O16 Pt7 Th1 (space group P-1, #2) | DFT (r2SCAN) | mass density 11.19 g/cm^3 | energy above the lowest-energy combination of other phases 102 meV/atom | energy of cohesion 4.74 eV atom⁻¹
kyanite (Al2SiO5) | DFT (r2SCAN) | r2SCAN-calculated ε_inf 2.92
Cu grown on −2%-strained Pd(100) at 485 K and a deposition rate of 10 ML/s | DFT (PBE) | migration barrier over a descending step 0.487 eV
Mg4 S3 Te1 (space group P-6m2, #187) | hybrid DFT (HSE06) | calculated bandgap 1.59 eV
P1 Se1 Th1(001) (space group P4/nmm, #129) | r2SCAN+rVV10 | workfunction 4.25 eV
GaAs doped to 10^20.7 cm⁻³ with beryllium, grown at 1000 °C in 10^−1 bar of hydrogen with the anion chemical potential a fraction 0.75 of the way from the anion-poor to the anion-rich limit, and subsequently annealed at 550 °C | VASP (PBEsol with hybrid band edges) | log10 of the hole concentration in cm⁻³ 20.38 | acceptor depth 0.0202 eV | thermodynamic supersaturation 0.0511 eV
Na3 O6 Sb1 Zn2 (space group C2/m, #12) | DFT (r2SCAN) | magnetic moment per atom 0.00 μB/atom
HoIrSi3 (space group I4mm), interstitial H | DFT (r2SCAN) (remark: 4f moments left out) | single-atom hydrogen binding energy in the host -0.70 eV | ΔV on adding one H atom 4.5 Å^3 | total magnetic moment of the cell with one extra H atom relative to the pristine cell 0.00 μ_B
Cu1 Sn1 Ti1(11-20) (space group P6_3mc, #186) | DFT (r2SCAN) | surface energy γ 1.39 J/m2
Ca1 Cl6 Pb1 (space group P312, #149) | r2SCAN+rVV10 | magnetic moment per atom 0.00 μB/atom
chalcopyrite CuGaTe2 (space group I-42d) | hybrid DFT (HSE06) | calculated direct band gap 1.39 eV [expt.: band gap 1.23 eV (chalcopyrite)]
tetragonal perovskite PTO | DFT (r2SCAN) | mass density 7.60 g/cm^3 | energy above the lowest-energy combination of other phases -27 meV/atom | energy of cohesion 5.75 eV atom⁻¹ [expt.: density 7.82 g/cm³ (macedonite, tetragonal perovskite)]